First-principles data

## BCl3 adsorbed on α-quartz SiO2(10-10) with 7.6 vicinal silanols per nm², coverage 0.76 per nm², intact
r2SCAN+rVV10 results
shortest B(adsorbate)-O(surface) bond length: 1.54 Å
shortest hydrogen bond donated by surface O-H groups, H···Cl distance: 2.20 Å
largest adsorption-induced change in B-Cl bond length: 0.113 Å